Simulation summary

formula, space group, method, remark, result
HgSnAs2, I-42d, r2SCAN+rVV10, -, CIELAB lightness L* 67; CIELAB a* 3; color parameter b* -1; C*ab 3
trigonal Co2GaGe2, P-3m1, r2SCAN, -, 3d-projected electron count per Co site in the occupied bands 8.1; occupied Co 3d band center relative to the Fermi level -1.76 eV; 4s-projected electron count per Ga site in the occupied bands 1.1; occupied Ga 4s band center relative to the Fermi level -7.37 eV; 4p-projected electron count per Ga site in the occupied bands 2.2; occupied Ga 4p band center relative to the Fermi level -4.69 eV
cubic MoMnAs, F-43m, r2SCAN, -, nearest-neighbour Mn–As distance 2.43 Å; nearest-neighbour Mo–Mn distance 2.43 Å
monoclinic Rb3NaPbO4, P21/c, r2SCAN, -, 4p-projected electron count per Rb site in the occupied bands 5.9; mean energy of the filled rubidium 4p states measured from the valence band edge -9.59 eV; 6s-projected electron count per Pb site in the occupied bands 1.2; mean energy of the filled lead 6s states measured from the valence band edge -7.03 eV; 6p-projected electron count per Pb site in the occupied bands 1.1; mean energy of the filled lead 6p states measured from the valence band edge -1.85 eV
orthorhombic MgPdZn, Cmcm, r2SCAN, -, enthalpy of formation -0.53 eV/atom
orthorhombic FePt2, Cmcm, r2SCAN, -, logarithmic volume derivative of the magnetic moment 0.37; modulus of hydrostatic compression 221 GPa
monoclinic TaNi3, -, r2SCAN, -, C11 399 GPa; C12 168 GPa; C13 166 GPa; C22 420 GPa; C23 146 GPa; C33 415 GPa
cubic Tl6MgBr8, Fm-3m, r2SCAN + spin-orbit coupling, -, valence-band ΔSO 0.077 eV; SOC-induced valence-band spin splitting 0.00 meV; valence-band spin-splitting coefficient α 0.00 eV Å; spin splitting ΔCB 0.00 meV; coefficient α of the linear-in-k spin splitting in the conduction band 0.00 eV Å
tetragonal Sr2CoAuN, P4/mmm, r2SCAN, -, reflectance dip wavelength 640 nm; R at the reflectance dip 33 %
tetragonal TaCuAu2, P4mm, r2SCAN, -, worst-axis ρ0λ 15.4 ×10⁻¹⁶ Ω m²
tetragonal Ca3Pd12Bi, P4/mmm, r2SCAN, -, Bader partial charge averaged over Ca sites 1.33 e; Bader partial charge averaged over Pd sites -0.40 e; Bader partial charge averaged over Bi sites 0.75 e
orthorhombic Sr4FeIrO8, Cmmm, r2SCAN+U, -, volume per atom 13.8 Å³/atom
Mg2SBr2, R-3m, r2SCAN+rVV10, -, energy separation between the two highest valence bands 0.00 eV
orthorhombic Y4AlSe2, Cmcm, r2SCAN+rVV10, "metallic, and in good metals electrons carry most of the heat", "B/G ratio 2.19; longitudinal sound velocity vL 4.80 km/s; S-wave velocity VS 2.56 km/s; mean acoustic wave velocity 2.86 km/s; ΘD 286 K; κph,min 0.63 W/(m·K)"
ScCuAgGa, F-43m, r2SCAN, -, interband imaginary permittivity ε″ at 0.5 eV 19; interband imaginary permittivity ε″ at 0.75 eV 13; interband imaginary permittivity ε″ at 1 eV 11; interband imaginary permittivity ε″ at 1.25 eV 22; interband imaginary permittivity ε″ at 1.5 eV 25; interband imaginary permittivity ε″ at 2 eV 24
orthorhombic CsEu(BH4)3, P21212, r2SCAN, -, E_hull 0.0 meV atom⁻¹; atomisation energy per atom 3.36 eV/atom; mass density 2.85 g/cc
monoclinic BaNiIn, P21/m, r2SCAN+rVV10, -, 5p-projected electron count per In site in the occupied bands 2.7; occupied In 5p band center relative to the Fermi level -2.07 eV
triclinic Sr5Ca3Mn5Ti3O24, P1, r2SCAN+U, -, magnetic moment 0.07 μ_B/atom
hexagonal Y4ZnN2S, P-6m2, r2SCAN, -, Y-4d N(EF) per eV per Y atom 0.43; Zn-3d N(EF) per eV per Zn atom 0.014; N-2p N(EF) per eV per N atom 0.044; S-3p N(EF) per eV per S atom 0.028
BaSr2Zn2, C2/c, r2SCAN, -, 5p-projected electron count per Ba site in the occupied bands 6.0; occupied Ba 5p band center relative to the Fermi level -14.39 eV; 3d-projected electron count per Zn site in the occupied bands 10; occupied Zn 3d band center relative to the Fermi level -7.29 eV
La3Co4Al4, I-43m, r2SCAN, "With all its spins parallel, the crystal lies 27 meV per spin above this order in r2SCAN, which is far less than in the model. So its spins don't follow the model, and none of these values can be relied on", TCW -335 K
SrAu6Zn, P4/mmm, r2SCAN, -, DOS(EF) 0.36 per eV per atom
LiGaSiF6, P312, r2SCAN, -, effective mass of electrons 1.10 mₑ
MnCr2Se3S, Cm, r2SCAN, -, main component Vzz of the EFG tensor at Mn -1.97 ×10²¹ V/m²; manganese electric field gradient (EFG) asymmetry parameter 0.69; Mn quadrupolar coupling magnitude 15.7 MHz; highest pure quadrupole resonance frequency of manganese 4.39 MHz; main component Vzz of the EFG tensor at S 1.51 ×10²¹ V/m²; sulfur electric field gradient (EFG) asymmetry parameter 0.82